DFT results

Q: What does GGA-PBEsol give for MoW2TaP4 in Cm (+1.6% biaxial strain in the (001) plane)?
A: The maximum first-shell bond length around tungsten is 2.511 Å and the strain along the (001) plane normal is -1.117 %.